r2SCAN+rVV10 gives In2BiO3F3 (P21/c) a net magnetization of 0.00 μB/atom. DFT (r2SCAN) predicts that Co19Si8B4 (111) (C2) has a surface energy σ of 2.36 J/m². r2SCAN+rVV10 gives ZnSrO2 (Pnma) a bulk elastic modulus of 106 GPa. DFT (r2SCAN) predicts that the (116) surface of TaMo4Si (P42/mmc) has a WF of 4.27 eV. r2SCAN+rVV10 gives ordered SrTe0.5Se0.5 (10-14) (R-3m) an E_vac − E_VBM of 4.58 eV. HSEsol gives Pt4CuCs7Br8Cl16 (Cm) a theoretical E_g^dir of 1.94 eV, a calculated density of 4.26 g/cm3 and a decomposition energy ΔE_d (compound minus competing phases) of 31 meV/atom. hybrid DFT (HSE06) gives GaBiS3 (P-3m1) a theoretical E_g^dir of 1.01 eV. DFT (r2SCAN) predicts that Ti8Na2Cs3O18 (Cm) has a bulk elastic modulus of 59 GPa. r2SCAN+rVV10 predicts that Ta2Al3Gd4TlO16 (C2/c) has a cell volume per atom of 11.9 Å³ per atom. DFT (LDA) predicts that RuSc6Te2 (P-62m) has a theoretical E_g of 0.00 eV. DFT (r2SCAN) gives Ba4Lu3HO7I2 (Cmcm) a formation energy per atom of -2.96 eV/atom. r2SCAN+rVV10 predicts that AlZnAgBaTe4 (I-4) has a formation energy per atom of -0.80 eV/atom.